Q: What does r2SCAN give for ordered Mg0.5Zn0.5S (P-4m2)?
A: The net spin moment is 0.00 μB/atom.

Task: estimate the r2SCAN result for zinc blende gallium phosphide (F-43m).
Answer: net spin moment 0.00 μB/atom

Q: What does r2SCAN give for FeNiLaCaO6 (Pc)?
A: The net spin moment is 0.50 μB/atom.

Q: What does r2SCAN give for sodium strontium molybdenum oxide (Na3SrMo4O12) (Im-3m)?
A: The net spin moment is 0.04 μB/atom.

Task: estimate the r²SCAN+rVV10 result for RbNa2Bi (Fm-3m).
Answer: net spin moment 0.00 μB/atom

Task: estimate the r2SCAN result for perovskite-type RbNbO3 (Amm2).
Answer: net spin moment 0.00 μB/atom

Q: What does r²SCAN+rVV10 give for SiF4 (silicon tetrafluoride) (I-43m)?
A: The net spin moment is 0.00 μB/atom.